Calculated properties

formula  symmetry  system  theory  remark  result
Ni2GeSi  P21/m  (001)-oriented surface, t_film = 17.3 Å  DFT (LDA)  -  density of states at the Fermi level 0.341 states/eV per atom
1T-TiSSe  P3m1  free-standing 2D crystal, layer count 5  rVV10  -  density of states at the Fermi level 0.232 states/eV per atom
TaNbC2  P-6m2  (11-20)-oriented surface, t_film = 5.5 Å  DFT-PBEsol  -  density of states at the Fermi level 0.261 states/eV per atom
CoFe  -  (110) thin film, ~12 Å thick  DFT-PBEsol  -  density of states at the Fermi level 0.590 states/eV per atom; spin polarisation near the Fermi level -42.87 %; largest spin moment on one atom 2.869 μB
WMoTe4  Pmn21  free-standing 2D crystal, 1L nanosheet  r2SCAN+rVV10  -  density of states at the Fermi level 0.152 states/eV per atom
WC-type WN  -  (11-20)-oriented surface, t_film = 10.0 Å  PW91  -  density of states at the Fermi level 0.354 states/eV per atom
In3AsP2  P4mm  (110)-oriented surface, t_film = 11.3 Å  DFT-PBE  -  density of states at the Fermi level 0.435 states/eV per atom
Ti2NiSn  Ama2  (100)-oriented surface, t_film = 4.6 Å  DFT-PBEsol  -  density of states at the Fermi level 1.460 states/eV per atom
TaS2  R-3m  free-standing 2D crystal, layer count 2  LDA (VWN)  -  density of states at the Fermi level 0.492 states/eV per atom
Mn3Pt  P63/mmc  (10-10)-oriented surface, t_film = 8.9 Å  DFT (r2SCAN)  doubtful  density of states at the Fermi level 0.729 states/eV per atom
TaSe2  P63/mmc  free-standing 2D crystal, layer count 3  r2SCAN+D3(BJ)-ATM+SOC  -  density of states at the Fermi level 0.755 states/eV per atom
Si2CGe  R3m  -  RPBE  -  density of states at the Fermi level 0.223 states/eV per atom; mean Fermi velocity 8.234 10⁵ m/s
Ni2GaAs  Pmn21  (100) surface, 10.4 Å film  DFT-PBE  -  density of states at the Fermi level 0.492 states/eV per atom
Zr2CN  P4/mmm  (110)-oriented surface, t_film = 13.8 Å  DFT (r2SCAN)  -  density of states at the Fermi level 0.242 states/eV per atom
InP  P4/nmm  -  PBE+D3(BJ)  doubtful  density of states at the Fermi level 0.240 states/eV per atom
W  Im-3m  (111) surface, 21.1 Å film  AM05  -  density of states at the Fermi level 0.387 states/eV per atom
anti-CdI2-type Ag2O  -  -  DFT-PBEsol  -  density of states at the Fermi level 0.686 states/eV per atom; mean Fermi velocity 3.583 10⁵ m/s
RuCo2  P-3m1  (0001)-oriented surface, t_film = 12.2 Å  DFT-PBE  not the ground state  density of states at the Fermi level 1.535 states/eV per atom; spin polarisation near the Fermi level -30.32 %; largest spin moment on one atom 1.549 μB
TaSi2  -  (001) film, about 8 Å thick, with Al for the outermost Si  DFT-PBE  -  density of states at the Fermi level 0.273 states/eV per atom
CuNi2I6  C2/m  -  r2SCAN+rVV10  not the ground state  density of states at the Fermi level 0.603 states/eV per atom; spin polarisation near the Fermi level 5.53 %; largest spin moment on one atom 1.366 μB
PtNiGeSi  -  (010) film, about 12 Å thick, with Ir for the outermost Pt  DFT-PBE  doubtful  density of states at the Fermi level 0.342 states/eV per atom
WC-type MoN  -  -  DFT-PBEsol  -  density of states at the Fermi level 0.525 states/eV per atom; mean Fermi velocity 6.508 10⁵ m/s
AgSe  C2/c  -  DFT-PBE  -  density of states at the Fermi level 0.421 states/eV per atom; mean Fermi velocity 6.277 10⁵ m/s
LaB5C  P4mm  -  DFT (LDA)  -  density of states at the Fermi level 0.197 states/eV per atom
LuZrAu4  C2/m  (100)-oriented surface, t_film = 4.4 Å  DFT (r2SCAN)  -  density of states at the Fermi level 0.798 states/eV per atom
Ni  -  (001)-oriented surface, t_film = 21.1 Å  DFT-PBE  doubtful  density of states at the Fermi level 1.753 states/eV per atom
PdAg2  Immm  (001)-oriented surface, t_film = 13.0 Å  revPBE  -  density of states at the Fermi level 0.345 states/eV per atom
orthorhombic NiSi  Pnma  (100)-oriented surface, t_film = 12.7 Å  DFT-PBEsol  -  density of states at the Fermi level 0.431 states/eV per atom
CaHfSi2  Amm2  (010)-oriented surface, t_film = 8.0 Å  DFT-PBEsol  -  density of states at the Fermi level 0.653 states/eV per atom
TiGe  P63/mmc  (0001)-oriented surface, t_film = 15.2 Å  DFT (r2SCAN)  -  density of states at the Fermi level 0.298 states/eV per atom
ZrNb2  Fmmm  -  r2SCAN+SOC  -  density of states at the Fermi level 1.521 states/eV per atom; mean Fermi velocity 4.140 10⁵ m/s
HfTiN2  P-3m1  -  DFT-PBE  -  density of states at the Fermi level 0.409 states/eV per atom; mean Fermi velocity 4.090 10⁵ m/s